DFT results

r2SCAN meta-GGA gives SrAl2As2 in P2/m, monoclinic a band gap pressure coefficient of -22.5 meV/GPa, a calculated slope of Eg versus the natural logarithm of volume of 1.30 eV, a calculated rate of change of the minimum vertical gap with the natural logarithm of volume of 0.75 eV and a K of 57.5 GPa.
r2SCAN meta-GGA gives Sr2RhAg in P2_1/m, monoclinic an E_form of -0.24 eV atom⁻¹.
r2SCAN+rVV10 predicts that boron iodide in P6_3/m, hexagonal has a band gap pressure coefficient of -203 meV/GPa, a calculated slope of Eg versus the natural logarithm of volume of 1.60 eV, a calculated rate of change of the minimum vertical gap with the natural logarithm of volume of 2.46 eV and a K of 7.9 GPa.
r2SCAN meta-GGA gives CaCuIn3 in I4mm a CIELAB lightness L* of 82, a CIELAB a* of 4, a b* of -5 and a chroma (C*ab) of 7.
HSE06 hybrid DFT predicts that Cs4KCr3Cl12 in I4/mmm, tetragonal has a magnitude of the largest Cr magnetic moment within atomic spheres of 3.37 μB.
r2SCAN meta-GGA gives ScRuAl in I4mm a ρ × λ (worst axis) of 484 ×10⁻¹⁶ Ω m².
r2SCAN+rVV10 shifted to the HSE06 gap gives RbNa2PSe4 in P-42_1c, tetragonal a calculated absorption onset relative to the band gap of 0.80 eV, a direct-transition absorption onset at α = 10 × 10⁴ cm⁻¹ of 4.07 eV, an absorption coefficient at 589 nm from direct transitions of 0.00 per μm and a η_max of an ideal 0.5 μm thick solar cell (direct transitions only) of 3.5 %.
r2SCAN meta-GGA gives La6RuZn2 in Amm2, orthorhombic an E_form of -0.23 eV atom⁻¹.